Computed values

compound	space group	case	functional	d_min(W–Te), q = +1 [angstrom]	displacement of W from the lattice site in charge state +1 [angstrom]	d_min(W–Te), q = -1 [angstrom]	displacement of W from the lattice site in charge state -1 [angstrom]
Mg3CdTe4	P-43m, no. 215	point defect W_Cd, ordered alloy	r2SCAN+rVV10	2.71	0.10	2.79	0.03